Simulation summary

[r2SCAN+rVV10] ordered Cd0.5Zn0.5Sb2 (space group P41), temperature: 300: lattice thermal conductivity along the c axis at room temperature (BTE, r2SCAN) = 3.14 W/m-K
[PBEsol] Hf2NH2 (space group P-3m1): net spin moment = 0.00 μ_B/atom
[linear response in r2SCAN] In4SeS4 (space group I4/m): EPC constant λ calculated with r2SCAN = 0.48
[r2SCAN] GaZr2TaO8 (space group P-1), (111) surface: surface energy = 1.05 J/m²
[r2SCAN+rVV10] AuS (space group I41/a): net spin moment = 0.00 μ_B/atom
[r2SCAN, with independent particles] Dy3Er3Pb2B2 (space group Pmmm): thin-film extinction coefficient (k) at λ = 365 nm = 3.17, film n at 365 nm = 3.38
[r2SCAN+D4] AlSiSe (space group R-3m): ΔE vs. competing phases = -21 meV per atom
[r2SCAN] BaPdF5 (space group C2/c), (100) surface: surface energy = 0.19 J/m²
[r2SCAN] Na2AlTaO5 (space group Cc), (101) surface: surface energy = 1.34 J/m²
[r2SCAN] MnCo7 (space group Im-3m), (211) surface: surface energy = 2.64 J/m²
[r2SCAN] RuBe3 (space group P21/c): formation energy = -0.38 eV/atom
[r2SCAN] K4AgPO4 (space group P21/m): theoretical energy gap = 0.62 eV
[vdW-DF-cx] ZrTiCl2 (space group R3m): atomic volume = 20.5 Å3/atom
[r2SCAN] NiAlSi (space group P4/nmm): reflectivity difference ΔR between polarisations at λ = 800 nm = 1 points
[r2SCAN] ErFeC (space group P42/mmc) (remark: 4f moments left out): net spin moment = 0.00 μ_B/atom
[r2SCAN] Na2Pt3Sb (space group R-3m), (0001) surface: surface energy = 0.71 J/m²